amorphous InGaZnO₄ quenched at 3 K/ps, O atom (bonded to 1 Ga and 3 Zn at 1.88 to 2.13 Å), undefected host, quenched structure no. 1
functional: HSE06 on r2SCAN geometries
remark: such values missed their lab check; a learned potential made the glass
¹⁷O quadrupolar coupling constant C_Q: 2.30 MHz